Calculated properties

crystal; space group; case; method; remark; result
diamond-cubic carbon; Fd3̄m; interstitial Ge diffusion, charge state +2; HSE06; -; E_mig for 3D diffusion 5.05 eV
zinc-blende ZnTe; F4̄3m; interstitial Be diffusion, charge state +2; r2SCAN; -; E_mig for 3D diffusion 0.72 eV
fluorite-type calcium difluoride; Fm3̄m; interstitial Cr diffusion, charge state +3, unpaired electrons: 3; r2SCAN; -; E_mig for 3D diffusion 2.05 eV
rutile tin(IV) oxide; P4₂/mnm; interstitial P diffusion, charge state +5; r2SCAN; r2SCAN's barrier changed by +0.60 eV from the smaller supercell to the larger, so it may not be converged in the cell's size; "barrier to migration in the [0 0 1] direction 1.42 eV; 3D migration energy E_m (upper bound) 3.30 eV"
ZrSiO4; I41/amd; P migration by the interstitial mechanism, zircon-type, charge +5; r2SCAN; "r2SCAN's barrier changed by -0.30 eV from the smaller supercell to the larger, so it may not be converged in the cell's size; In r2SCAN a form with the displaced host atom further from the guest, or the host further rearranged, lies up to 0.6 eV below the lowest compact form"; "barrier to migration in the [0 0 1] direction 1.52 eV; 3D migration energy E_m (upper bound) 1.61 eV"
B1 baria; -; vacancy-mediated O self-diffusion, ion charge: -2, path: the easiest; r2SCAN on a learned potential's paths; -; migration barrier E_m 0.81 eV
bulk 2H-tungsten(IV) sulfide; P6₃/mmc; interstitial Al diffusion, charge state +1; r2SCAN; r2SCAN's barrier changed by -0.12 eV from the smaller supercell to the larger, so it may not be converged in the cell's size; E_mig within the (0 0 1) plane 1.41 eV
β-gallium sesquioxide; C2/m; interstitial Zr diffusion, charge state +4; HSE06; In r2SCAN a form with the displaced host atom further from the guest, or the host further rearranged, lies up to 0.2 eV below the lowest compact form; barrier to migration in the [0 1 0] direction 1.42 eV
BAs; F-43m; Ni migration by the interstitial mechanism, zinc-blende, charge 0; HSE06; -; E_mig for 3D diffusion 1.09 eV
cubic Sc2O3; Ia-3; O migration by the vacancy mechanism, charge: -2, path: the easiest; r2SCAN on a learned potential's paths; -; migration barrier E_m 0.97 eV
SiO2; P3221; Fe migration by the interstitial mechanism, α-quartz, charge +2, unpaired electrons: 4; r2SCAN; -; "barrier to migration in the [0 0 1] direction 0.09 eV; 3D migration energy E_m (upper bound) 1.35 eV"
bulk 2H-tungsten(IV) selenide; -; interstitial Co diffusion, charge state +1, unpaired electrons: 2; RPA+ on HSE06's orbitals; this method missed its lab check; E_mig (within the (0 0 1) plane) 0.66 eV
La2O3; P-3m1; Ta migration by the interstitial mechanism, hexagonal, charge +5; HSE06; -; E_mig within the (0 0 1) plane 1.81 eV
diamond-cubic germanium; -; interstitial Mg diffusion, charge state +2; r2SCAN; -; barrier to long-range migration in 3D 0.78 eV
wurtzite gallium mononitride; P6₃mc; interstitial W diffusion, charge state +3, unpaired electrons: 1; r2SCAN; -; "E_mig within the (0 0 1) plane 1.35 eV; 3D migration energy E_m (upper bound) 1.52 eV"
NiMg₇O₈; P4/mmm; vacancy-mediated Mg self-diffusion, ion charge: 2, path: the easiest; HSE06 on a learned potential's paths; -; migration barrier E_m 2.11 eV
TiO2; -; Sn migration by the interstitial mechanism, anatase, charge +4; HSE06; "In r2SCAN a form with the displaced host atom further from the guest, or the host further rearranged, lies up to 0.2 eV below the lowest compact form; this method missed its lab check"; barrier to long-range migration in 3D 1.61 eV
4H-carborundum; -; interstitial Pd diffusion, charge state 0; CCSD(T) embedded in RPA+; this method missed its lab check; E_mig (within the (0 0 1) plane) 0.89 eV
corundum aluminum(III) oxide; -; V(O)-mediated Cl(O) diffusion, charge state +1; r2SCAN; "At the highest saddle the closed shell isn't the lowest electronic state; this method missed its lab check"; E_mig (within the (0 0 1) plane) 4.98 eV
MoS2; P63/mmc; K migration by the interstitial mechanism, bulk 2H, charge +1; HSE06; r2SCAN's barrier changed by -0.35 eV from the smaller supercell to the larger, so it may not be converged in the cell's size; E_mig within the (0 0 1) plane 1.32 eV
diamond-cubic elemental silicon; -; V(Si)-mediated As(Si) diffusion, charge state -1, unpaired electrons: 2; RPA+ on r2SCAN's orbitals; "If the spin changes on the way, to 0 unpaired electrons, the barrier in r2SCAN could be as low as 1.15 eV; If the spin changes on the way, to 0 unpaired electrons, the barrier in HSE06 could be as low as 1.19 eV; The program warned of lost_moment; this method missed its lab check"; barrier to long-range migration in 3D 1.28 eV
garnet Y₃Al₅O₁₂; Ia3̄d; interstitial Ga diffusion, charge state +1; HSE06; -; E_mig for 3D diffusion 0.50 eV
zinc-blende gallium monophosphide; -; V(Ga)-mediated Si(Ga) diffusion, charge state -2; HSE06; this method missed its lab check; barrier to long-range migration in 3D 2.65 eV
In2O3; -; Ta migration by the interstitial mechanism, bixbyite, charge +5; HSE06; "In r2SCAN a form with the displaced host atom further from the guest, or the host further rearranged, lies up to 1.2 eV below the lowest compact form; this method missed its lab check"; barrier to long-range migration in 3D 1.58 eV
magnesium hafnate; R3c; vacancy-mediated Mg self-diffusion, ion charge: 2, path: the easiest; r2SCAN on a learned potential's paths; -; migration barrier E_m 2.92 eV
Zn3BeS4; I-42m; Zn migration by the interstitial mechanism, charge: 2, path: the easiest; HSE06 on a learned potential's paths; -; migration barrier E_m 0.67 eV
rhombohedral yttrium oxide fluoride; R3̄m; interstitial Zr diffusion, charge state +4; r2SCAN; "In r2SCAN the search met a form with two or more host atoms on other elements' sites, 3.4 eV under the path's top; The lowest form's or the saddle's largest moves, in the smaller cell and then in HSE06, add up to over 0.8 Å, so HSE06's value is less sure"; "E_mig within the (0 0 1) plane 3.56 eV; 3D migration energy E_m (upper bound) 4.89 eV"
β-trisilicon tetranitride; P6₃/m; interstitial Al diffusion, charge state +3; HSE06; -; barrier to migration in the [0 0 1] direction 0.24 eV
zinc-blende boron nitride; F4̄3m; interstitial In diffusion, charge state +1; HSE06; -; E_mig for 3D diffusion 6.42 eV
cuprite red copper oxide; -; interstitial Ni diffusion, charge state +1, unpaired electrons: 1; RPA+ on r2SCAN's orbitals; "r2SCAN's gap at that k-point is only 0.39 eV in one structure, and the RPA is unsure at small gaps; this method missed its lab check"; barrier to long-range migration in 3D 0.44 eV
CdCl2-type nickelous chloride; -; interstitial Ni diffusion, ion charge: 2, path: the easiest; HSE06 on a learned potential's paths; -; migration barrier E_m 1.16 eV
ZrO2; P21/c; Ag migration by the interstitial mechanism, monoclinic, charge +2, unpaired electrons: 1; HSE06; -; E_mig for 3D diffusion 2.62 eV